First-principles data

## native oxide of Co metal (wurtzite CoO(0001) model, 5.7 bridging OH groups per nm²), reaction C6H11O* + H2 → C6H12O + H* at a full inhibitor layer of 3-hexyne (bound by hexyne + H* → C6H11*; 2.8 per nm²), 10 Pa gas pressure, 1.40 nm² cell
transition-state theory on r2SCAN+rVV10 results
remark: this method missed its lab check on layers' densities and losses
log10 of the net turnover frequency in s⁻¹ at 150 °C, neglecting competing reactions: -13.7
log10 of the net turnover frequency in s⁻¹ at 250 °C, neglecting competing reactions: -9.4
log10 of the net turnover frequency in s⁻¹ at 350 °C, neglecting competing reactions: -6.5
log10 of the net turnover frequency in s⁻¹ at 450 °C, neglecting competing reactions: -4.5

## pristine TiN(100), dicarbonyl(cyclopentadienyl)(ethyl)ruthenium adsorbed on a full inhibitor layer of butanethiol (bound by BuSH → C4H9S* + ½ H2; 5.6 per nm²), less one molecule per cell,, simulation cell cross-section 1.78 nm²
r2SCAN+rVV10 results
remark: its electronic state is in doubt; the reference layer relaxed to a lower form
minimum interatomic distance between Ru of the adsorbed molecule and H of the inhibitor layer: 3.01 Å
z-position of the precursor Ru relative to the top heavy atom of the undisturbed layer: 2.7 Å
Bader net charge of the adsorbate: 0.01 e

## (2×2)-O/Ru(0001) with 1/4 ML of O at hcp sites, reaction Hf(MeCp)2Me(OMe) → Hf(MeCp)2Me* + OMe* (Hf(MeCp)2Me(OMe) = methoxo(methyl)bis(methylcyclopentadienyl)hafnium), 10 Pa gas pressure, 1.01 nm² cell
transition-state theory on optB88-vdW//r2SCAN+rVV10 results
remark: r2SCAN+rVV10 missed its lab check on sticking probabilities; a lower path may exist; crowded by its periodic images; the product can fall back, so it assumes a further step that takes 1 s; with estimated vibrations
log10 of the net turnover frequency in s⁻¹ at 150 °C, neglecting competing reactions: 3.6
log10 of the net turnover frequency in s⁻¹ at 250 °C, neglecting competing reactions: 0.3
log10 of the net turnover frequency in s⁻¹ at 350 °C, neglecting competing reactions: -2.2
log10 of the net turnover frequency in s⁻¹ at 450 °C, neglecting competing reactions: -4.1

## bare W(110) slab, reaction [C6H5N]H* + Hf(NMe2)4 → [C6H5N]Hf(NMe2)3* + HNMe2 (Hf(NMe2)4 = tetrakis(dimethylamido)hafnium) at a full inhibitor layer of aniline (bound by aniline → C6H6N* + ½ H2; 2.7 per nm²), 10 Pa gas pressure, 1.48 nm² cell
transition-state theory on optB88-vdW//r2SCAN+rVV10 results
remark: not checked against measurements; with estimated vibrations
Arrhenius activation energy of the surface reaction starting from the adsorbed state at 250 °C: 0.91 eV
base-10 logarithm of the unimolecular rate constant from the adsorbed state in s⁻¹ at 250 °C: -0.2
log10(k_rev/s⁻¹) at 250 °C: 3.7
log10 γ (γ = reaction probability per collision) at 250 °C: -9.7

## amorphous HfO2 surface with an OH density of 6.7 nm⁻², tetrakis(dimethylamido)hafnium adsorbed on a full inhibitor layer of benzotriazole (bound by benzotriazole + OH* → C6H4N3* + H2O; 4.2 per nm²), simulation cell cross-section 1.19 nm²
r2SCAN+rVV10 results
remark: not checked against measurements; one patch of a glass that a learned potential made
E_ads of the molecule (negative = bound): -0.86 eV

## Si(100)-(2×1) with one Si–NH2 and one Si–H per dimer and all Si–NH2 sites along the same edge of the row, reaction N-H* + RuO4 → N-RuO3(OH)*, simulation cell cross-section 1.18 nm²
HSE06-D3(BJ)//r2SCAN+rVV10 results
remark: not checked against measurements
reaction energy from the separated reactants to the adsorbed products: 0.06 eV

## bare cubic TaN(100), distorted, reaction RuCpEt(CO)2 → RuC9H10O2* (in which its C bonds to the surface's N; RuCpEt(CO)2 = dicarbonyl(cyclopentadienyl)(ethyl)ruthenium), simulation cell cross-section 1.54 nm²
RPBE//r2SCAN+rVV10 results
remark: not checked against measurements; a structure isn't fully relaxed; its electronic state is in doubt; the ideal slab's distortion is peculiar to this cell
energy of the adsorbed products relative to the separated reactants, with surface annealing: -0.24 eV

## bare Cu(111), reaction Ru(C6H6)(chd) → C12H13Ru* + H* (by C-H scission; Ru(C6H6)(chd) = (benzene)(1,3-cyclohexadiene)ruthenium), 0.88 nm² cell, gas at 10 Pa
transition-state theory on optB88-vdW//r2SCAN+rVV10 results
remark: r2SCAN+rVV10 missed its lab check on sticking probabilities; assumes that the H is carried off
log10 of the net turnover frequency in s⁻¹ at 150 °C, neglecting competing reactions: -1.8
log10 of the net turnover frequency in s⁻¹ at 250 °C, neglecting competing reactions: -1.6
log10 of the net turnover frequency in s⁻¹ at 350 °C, neglecting competing reactions: -1.4
log10 of the net turnover frequency in s⁻¹ at 450 °C, neglecting competing reactions: -1.2

## pristine TiC(100), tetrakis(dimethylamido)hafnium adsorbed on a full inhibitor layer of butanethiol (bound by BuSH → C4H9S* + H*; 2.5 per nm²), simulation cell cross-section 1.21 nm²
r2SCAN+rVV10 results
remark: not checked against measurements
E_ads of the molecule (negative = bound): -0.91 eV

## amorphous Si2N2O (1.7 NH2/nm², 3.4 OH/nm², 3.4 NH/nm²), bis(ethylcyclopentadienyl)ruthenium adsorbed on a full inhibitor layer of (dimethylamino)trimethylsilane (bound by SiMe3(NMe2) + H* → SiC3H9* + C2H7N; 2.5 per nm²), less one molecule per cell,, simulation cell cross-section 1.18 nm²
optB88-vdW//r2SCAN+rVV10 results
remark: not checked against measurements; one patch of a glass that a learned potential made; the slab has a lower form
E_ads of the molecule (negative = bound): -0.98 eV

## amorphous Ta2O5 (4.7 OH·nm⁻²) following chemisorption of Mo(cht)(CO)3 as Mo(cht)(CO)2* + CO, reaction Mo(cht)(CO)2* + H2 → MoH(CO)2(cht·H)* (with further changes of bonds), simulation cell cross-section 1.27 nm²
HSE06-D3(BJ)//r2SCAN+rVV10 results
remark: not checked against measurements; a higher saddle may lie on the way; one patch of a glass that a learned potential made; other bonds change too; the slab has a lower form
surface reaction barrier starting from the adsorbed state: 1.52 eV
ΔE‡ relative to the separated reactants: 1.37 eV

## amorphous MoO3 with 4.1 OH per nm² (a model of molybdenum's native oxide), carrying the product of O-H* + Ru(dmpd)2 → O-Ru(dmpd)* + Hdmpd, reaction Ru(dmpd)* + H2 → RuH* + Hdmpd, simulation cell cross-section 1.46 nm²
HSE06-D3(BJ)//r2SCAN+rVV10 results
remark: not checked against measurements; its electronic state is in doubt; one patch of a glass that a learned potential made; the precursor's own reaction is doubtful
net reaction energy with reactants and products at infinite separation: 2.13 eV